At the ωB97M(2)//PBE0-D3(BJ) level, the gas-phase reaction ZnMe2(PMe3) → ZnMe2 + PMe3 (remark: not checked against measurements) shows a DH_298 (bond dissociation enthalpy) of 25.6 kJ mol⁻¹.
At the r²SCAN-D4//PBE0-D3(BJ) level, the gas-phase reaction Ru(C6H6)(cod) → Ru(C6H6) + cod (cod: 1,5-cyclooctadiene) (remark: not checked against measurements) shows a DH_298 (bond dissociation enthalpy) of 373.6 kJ mol⁻¹.